Formula  System  Theory  Remark  Result
bare molybdenum(110)  reaction MoCl5 → MoCl4* + Cl* at a full inhibitor layer of acetone (bound by acetone → C3H5O* + ½ H2; 4.6 per nm²), less one molecule per cell,, 1.54 nm² cell, gas at 10 Pa  transition-state theory on r²SCAN+rVV10  not checked against measurements; from a constrained structure, not a true saddle; other bonds change too; the inhibitors move aside, over an unknown barrier; with estimated vibrations  Arrhenius activation energy at 400 °C, relative to the adsorbed state 1.17 eV; log10(ν / s⁻¹) of the reaction out of the adsorbed state at 400 °C 13.2; log10 of the first-order rate constant for reaction of the adsorbed species, in s⁻¹, at 400 °C 4.4; decadic logarithm of the reverse reaction rate constant, k in s⁻¹, at 400 °C 8.3; log10(r$_{fwd}$ / s⁻¹) per site at 400 °C, reverse reaction neglected 3.9
a-Si$_3$N$_4$ surface at coverages of 4.3 nm⁻² for F and 4.3 nm⁻² for NH  reaction N-H* + Hf(NMe2)4 → N-Hf(NMe2)3* + HNMe2 (Hf(NMe2)4 = tetrakis(dimethylamido)hafnium), 1.16 nm² cell, gas at 10 Pa  transition-state theory on HSE06-D3(BJ)//r²SCAN+rVV10  r2SCAN+rVV10 missed its lab check on sticking probabilities; crowded by its periodic images; its edge-sharing tetrahedra may be unusually reactive; one patch of a glass that a learned potential made; the slab has a lower form; with estimated vibrations  Arrhenius activation energy at 250 °C, relative to the adsorbed state 0.49 eV; log10 of the first-order rate constant for reaction of the adsorbed species, in s⁻¹, at 250 °C 7.2; decadic logarithm of the reverse reaction rate constant, k in s⁻¹, at 250 °C 3.2; decadic logarithm of the reaction probability per incident molecule at 250 °C -1.7
a-SiO$_2$ slab with 4.1 surface OH per nm²  reaction O-H* + Ru(EtCp)2 → O-Ru(EtCp)* + EtCpH (Ru(EtCp)2 = bis(ethylcyclopentadienyl)ruthenium) at a full inhibitor layer of butyltrihydroxysilane (bound by Si(nBu)(OH)3 + H* → SiC4H11O2* + H2O; 2.8 per nm²), less one molecule per cell,, 1.45 nm² cell, gas at 10 Pa  transition-state theory on HSE06-D3(BJ)//r²SCAN+rVV10  not checked against measurements; an unconfirmed saddle; one patch of a glass that a learned potential made; the slab has a lower form; with estimated vibrations  Arrhenius activation energy at 250 °C, relative to the adsorbed state 2.37 eV; log10 of the first-order rate constant for reaction of the adsorbed species, in s⁻¹, at 250 °C -11.8; decadic logarithm of the reverse reaction rate constant, k in s⁻¹, at 250 °C 5.9; decadic logarithm of the reaction probability per incident molecule at 250 °C -20.5
amorphous MoO$_3$, OH coverage 4.1 nm⁻² (native MoOx model)  reaction C6H6N* + H2O → aniline + OH* at a full inhibitor layer of aniline (bound by aniline + OH* → C6H6N* + H2O; 2.7 per nm²), 1.46 nm² cell, gas at 10 Pa  transition-state theory on optB88-vdW//r²SCAN+rVV10  r2SCAN+rVV10 missed its lab check on layers' densities and losses; from a constrained structure, not a true saddle; one patch of a glass that a learned potential made; with estimated vibrations  Arrhenius activation energy at 250 °C, relative to the adsorbed state 0.68 eV; log10 of the first-order rate constant for reaction of the adsorbed species, in s⁻¹, at 250 °C 8.5; decadic logarithm of the reaction probability per incident molecule at 250 °C -3.8
Cu2O(100) with 5.6 bridging OH per nm² (a model of copper's native oxide)  reaction O-H* + butanal → O-(butanal·H)*, 1.43 nm² cell, gas at 10 Pa  transition-state theory on HSE06-D3(BJ)//r²SCAN+rVV10  r2SCAN+rVV10 missed its lab check on sticking probabilities  Arrhenius activation energy at 250 °C, relative to the adsorbed state 1.41 eV; log10 of the first-order rate constant for reaction of the adsorbed species, in s⁻¹, at 250 °C -1.7; decadic logarithm of the reverse reaction rate constant, k in s⁻¹, at 250 °C -2.7; log10(r$_{fwd}$ / s⁻¹) per site at 250 °C, reverse reaction neglected -7.9
bare tungsten(110)  reaction [C2H5O]* + HfCp2Me2 → Me* + [C2H5O]Hf(C5H5)2Me (HfCp2Me2 = bis(cyclopentadienyl)dimethylhafnium) at a full inhibitor layer of ethanol (bound by EtOH → C2H5O* + ½ H2; 6.7 per nm²), 1.48 nm² cell, gas at 10 Pa  transition-state theory on rev-vdW-DF2//r²SCAN+rVV10  not checked against measurements; a higher saddle may lie on the way; an inhibitor lifts off the surface, over an unknown barrier; from a constrained structure, not a true saddle; includes a rearrangement of the surface; the top may be a constrained point on the way into the layer; with estimated vibrations  Arrhenius activation energy at 250 °C, relative to the adsorbed state 2.35 eV; log10 of the first-order rate constant for reaction of the adsorbed species, in s⁻¹, at 250 °C -12.7; decadic logarithm of the reverse reaction rate constant, k in s⁻¹, at 250 °C -7.3; decadic logarithm of the reaction probability per incident molecule at 250 °C -26.4
a-Al$_2$O$_3$ slab with 7.2 surface OH per nm²  reaction O-H* + Ru(cymene)(chd) → O-Ru(cymene)(chd·H)* (Ru(cymene)(chd) = (1,3-cyclohexadiene)(p-cymene)ruthenium), 1.11 nm² cell, gas at 10 Pa  transition-state theory on ωB97M-V//r²SCAN+rVV10  r2SCAN+rVV10 missed its lab check on sticking probabilities; a lower path may exist; crowded by its periodic images; includes a surface proton's move; one patch of a glass that a learned potential made; the saddle may be that of another motion; the slab has a lower form  Arrhenius activation energy at 250 °C, relative to the adsorbed state 0.98 eV; log10 of the first-order rate constant for reaction of the adsorbed species, in s⁻¹, at 250 °C 2.1; log10(r$_{fwd}$ / s⁻¹) per site at 250 °C, reverse reaction neglected 0.1
bare WC(0001), ending in W  reaction Ru(EtCp)2 → C14H17Ru* + H* (by C-H scission; Ru(EtCp)2 = bis(ethylcyclopentadienyl)ruthenium), 0.88 nm² cell, gas at 10 Pa  transition-state theory on rev-vdW-DF2//r²SCAN+rVV10  this method missed its lab check on sticking probabilities; crowded by its periodic images; the adsorbed molecule has a nearly broken bond  Arrhenius activation energy at 250 °C, relative to the adsorbed state 0.49 eV; log10 of the first-order rate constant for reaction of the adsorbed species, in s⁻¹, at 250 °C 9.4
amorphous HfO2 with 6.7 OH per nm²  reaction O-H* + Hf(MeCp)2Me(OMe) → O-Hf(MeCp)2(OMe)* + CH4 (Hf(MeCp)2Me(OMe) = methoxo(methyl)bis(methylcyclopentadienyl)hafnium), 1.19 nm² cell, gas at 10 Pa  transition-state theory on optB88-vdW//r²SCAN+rVV10  r2SCAN+rVV10 missed its lab check on sticking probabilities; a lower path may exist; one patch of a glass that a learned potential made; with estimated vibrations  Arrhenius activation energy at 250 °C, relative to the adsorbed state 0.97 eV; log10 of the first-order rate constant for reaction of the adsorbed species, in s⁻¹, at 250 °C 1.3; decadic logarithm of the reverse reaction rate constant, k in s⁻¹, at 250 °C -9.2; decadic logarithm of the reaction probability per incident molecule at 250 °C -2.5
amorphous WO3 with 4.1 OH per nm² (a model of tungsten's native oxide)  reaction C4H9S* + H2O → BuSH + OH* at a full inhibitor layer of butanethiol (bound by BuSH + OH* → C4H9S* + H2O; 4.1 per nm²), 1.46 nm² cell, gas at 10 Pa  transition-state theory on r²SCAN+rVV10  this method missed its lab check on layers' densities and losses; an approximate top, which may be no true saddle; one patch of a glass that a learned potential made; with estimated vibrations  Arrhenius activation energy at 250 °C, relative to the adsorbed state 1.52 eV; log10(ν / s⁻¹) of the reaction out of the adsorbed state at 250 °C 13.6; log10 of the first-order rate constant for reaction of the adsorbed species, in s⁻¹, at 250 °C -1.1; decadic logarithm of the reverse reaction rate constant, k in s⁻¹, at 250 °C -2.9; decadic logarithm of the reaction probability per incident molecule at 250 °C -11.8
hydroxylated m-ZrO$_2$($\bar{1}$11) with 4.5 bridging OH/nm²  reaction O-H* + Ru(tmm)(CO)3 → O-Ru(CO)3(tmm·H)* (Ru(tmm)(CO)3 = tricarbonyl(trimethylenemethane)ruthenium) at a full inhibitor layer of butanal (bound by butanal + H* → C4H9O*; 3.0 per nm²), less one molecule per cell,, 1.33 nm² cell, gas at 10 Pa  transition-state theory on optB88-vdW//r²SCAN+rVV10  not checked against measurements; from a constrained structure, not a true saddle; the true top may be higher; with estimated vibrations  Arrhenius activation energy at 250 °C, relative to the adsorbed state 1.10 eV; log10 of the first-order rate constant for reaction of the adsorbed species, in s⁻¹, at 250 °C 3.4; decadic logarithm of the reverse reaction rate constant, k in s⁻¹, at 250 °C 6.4; log10(r$_{fwd}$ / s⁻¹) per site at 250 °C, reverse reaction neglected -0.4
bare ruthenium(0001)  reaction Ta(NtBu)(NMe2)3 → Ta(NtBu)(NMe2)2* + NMe2* (Ta(NtBu)(NMe2)3 = (tert-butylimido)tris(dimethylamido)tantalum) at a full inhibitor layer of (dimethylamino)trimethylsilane (bound by SiMe3(NMe2) → SiC5H14N* + ½ H2; 1.9 per nm²), less one molecule per cell,, 1.57 nm² cell, gas at 10 Pa  transition-state theory on r²SCAN+rVV10  not checked against measurements; an unconfirmed saddle; with estimated vibrations  Arrhenius activation energy at 250 °C, relative to the adsorbed state 0.24 eV; log10(ν / s⁻¹) of the reaction out of the adsorbed state at 250 °C 13.1; log10 of the first-order rate constant for reaction of the adsorbed species, in s⁻¹, at 250 °C 10.8; decadic logarithm of the reverse reaction rate constant, k in s⁻¹, at 250 °C 11.5; log10(r$_{fwd}$ / s⁻¹) per site at 250 °C, reverse reaction neglected 4.1
bare Co(0001)  reaction Hacac → C5H7O2* + H* (by C-H scission; Hacac = acetylacetone (enol)), 0.84 nm² cell, gas at 10 Pa  transition-state theory on rev-vdW-DF2//r²SCAN+rVV10  this method missed its lab check on sticking probabilities  Arrhenius activation energy at 250 °C, relative to the adsorbed state 0.20 eV; log10 of the first-order rate constant for reaction of the adsorbed species, in s⁻¹, at 250 °C 10.4; decadic logarithm of the reverse reaction rate constant, k in s⁻¹, at 250 °C 7.0; decadic logarithm of the reaction probability per incident molecule at 250 °C -0.1
bare copper(111)  reaction Ru(tmm)(CO)3 → Ru(tmm)(CO)2* + CO* (Ru(tmm)(CO)3 = tricarbonyl(trimethylenemethane)ruthenium) at a full inhibitor layer of 1-hexyne (bound by BuCCH → C6H9* + ½ H2; 6.1 per nm²), 1.48 nm² cell, gas at 10 Pa  transition-state theory on rev-vdW-DF2//r²SCAN+rVV10  not checked against measurements; a surface atom is drawn up, over an unknown barrier; from a constrained structure, not a true saddle; its electronic state is in doubt; with estimated vibrations  Arrhenius activation energy at 250 °C, relative to the adsorbed state 3.30 eV; log10 of the first-order rate constant for reaction of the adsorbed species, in s⁻¹, at 250 °C -18.7; decadic logarithm of the reaction probability per incident molecule at 250 °C -35.1
bare TiN(100)  reaction Ru(dmbd)(CO)3 → Ru(dmbd)(CO)2* + CO* (Ru(dmbd)(CO)3 = tricarbonyl(2,3-dimethylbutadiene)ruthenium) at a full inhibitor layer of 3-hexyne (bound by hexyne → C6H9* + ½ H2; 2.8 per nm²), 1.78 nm² cell, gas at 10 Pa  transition-state theory on rev-vdW-DF2//r²SCAN+rVV10  not checked against measurements; an unconfirmed saddle; its electronic state is in doubt; with estimated vibrations  Arrhenius activation energy at 250 °C, relative to the adsorbed state 2.37 eV; log10 of the first-order rate constant for reaction of the adsorbed species, in s⁻¹, at 250 °C -9.7; decadic logarithm of the reverse reaction rate constant, k in s⁻¹, at 250 °C 4.2; log10(r$_{fwd}$ / s⁻¹) per site at 250 °C, reverse reaction neglected -21.0